First-principles data

1. CuGePS [R3m]: DFT (r2SCAN) single-axis rms displacement u_rms (Cu, 298 K) 0.108 angstrom, single-axis rms displacement u_rms (Ge, 298 K) 0.080 angstrom, single-axis rms displacement u_rms (P, 298 K) 0.080 angstrom, single-axis rms displacement u_rms (S, 298 K) 0.090 angstrom
2. Nd3O7Ta [C222_1]: DFT (r2SCAN) single-axis rms displacement u_rms (Nd, 298 K) 0.071 angstrom, single-axis rms displacement u_rms (Ta, 298 K) 0.061 angstrom, single-axis rms displacement u_rms (O, 298 K) 0.089 angstrom
3. Rb3AuGe4 [Pmmn]: DFT (r2SCAN) single-axis rms displacement u_rms (Rb, 298 K) 0.197 angstrom, single-axis rms displacement u_rms (Au, 298 K) 0.139 angstrom, single-axis rms displacement u_rms (Ge, 298 K) 0.148 angstrom
4. AgBaSeTe2Y [Cmcm]: r2SCAN+rVV10 single-axis rms displacement u_rms (Ag, 298 K) 0.130 angstrom, single-axis rms displacement u_rms (Ba, 298 K) 0.109 angstrom, single-axis rms displacement u_rms (Y, 298 K) 0.097 angstrom, single-axis rms displacement u_rms (Te, 298 K) 0.099 angstrom, single-axis rms displacement u_rms (Se, 298 K) 0.100 angstrom
5. AlPt2 [Pnma]: DFT (r2SCAN) single-axis rms displacement u_rms (Pt, 298 K) 0.073 angstrom, single-axis rms displacement u_rms (Al, 298 K) 0.082 angstrom
6. Ba3Sc2O5F2 [I4/mmm]: DFT (r2SCAN) single-axis rms displacement u_rms (Ba, 298 K) 0.086 angstrom, single-axis rms displacement u_rms (Sc, 298 K) 0.068 angstrom, single-axis rms displacement u_rms (O, 298 K) 0.096 angstrom, single-axis rms displacement u_rms (F, 298 K) 0.134 angstrom
7. elpasolite dipotassium sodium hexafluoroaluminate: DFT (r2SCAN) single-axis rms displacement u_rms (K, 298 K) 0.121 angstrom, single-axis rms displacement u_rms (Na, 298 K) 0.094 angstrom, single-axis rms displacement u_rms (Al, 298 K) 0.080 angstrom, single-axis rms displacement u_rms (F, 298 K) 0.125 angstrom
8. r-Al2Ti: DFT (r2SCAN) single-axis rms displacement u_rms (Ti, 298 K) 0.064 angstrom, single-axis rms displacement u_rms (Al, 298 K) 0.072 angstrom
9. CsDyCdSe3 [Cmcm]: r2SCAN+rVV10 single-axis rms displacement u_rms (Cs, 298 K) 0.154 angstrom, single-axis rms displacement u_rms (Dy, 298 K) 0.104 angstrom, single-axis rms displacement u_rms (Cd, 298 K) 0.120 angstrom, single-axis rms displacement u_rms (Se, 298 K) 0.108 angstrom
10. F6Mg2Mn [P-31m]: r2SCAN+U single-axis rms displacement u_rms (Mg, 298 K) 0.083 angstrom, single-axis rms displacement u_rms (Mn, 298 K) 0.081 angstrom, single-axis rms displacement u_rms (F, 298 K) 0.097 angstrom
11. Ba4SSe3 [R-3m]: r2SCAN+rVV10 single-axis rms displacement u_rms (Ba, 298 K) 0.100 angstrom, single-axis rms displacement u_rms (Se, 298 K) 0.104 angstrom, single-axis rms displacement u_rms (S, 298 K) 0.105 angstrom
12. Ga2O12RuSr6 [C2/m]: DFT (r2SCAN) single-axis rms displacement u_rms (Sr, 298 K) 0.081 angstrom, single-axis rms displacement u_rms (Ga, 298 K) 0.063 angstrom, single-axis rms displacement u_rms (Ru, 298 K) 0.058 angstrom, single-axis rms displacement u_rms (O, 298 K) 0.091 angstrom
13. CuGaS4Zn2 [I-42m]: DFT (r2SCAN) single-axis rms displacement u_rms (Cu, 298 K) 0.117 angstrom, single-axis rms displacement u_rms (Zn, 298 K) 0.101 angstrom, single-axis rms displacement u_rms (Ga, 298 K) 0.089 angstrom, single-axis rms displacement u_rms (S, 298 K) 0.088 angstrom
14. WC-type ruthenium monoboride: DFT (r2SCAN) single-axis rms displacement u_rms (Ru, 298 K) 0.044 angstrom, single-axis rms displacement u_rms (B, 298 K) 0.066 angstrom
15. O12Rb2TeW3 [P31c]: DFT (r2SCAN) single-axis rms displacement u_rms (Rb, 298 K) 0.179 angstrom, single-axis rms displacement u_rms (W, 298 K) 0.082 angstrom, single-axis rms displacement u_rms (Te, 298 K) 0.090 angstrom, single-axis rms displacement u_rms (O, 298 K) 0.111 angstrom
16. Ca2O8Pt3 [R-3m]: DFT (r2SCAN) single-axis rms displacement u_rms (Ca, 298 K) 0.080 angstrom, single-axis rms displacement u_rms (Pt, 298 K) 0.063 angstrom, single-axis rms displacement u_rms (O, 298 K) 0.080 angstrom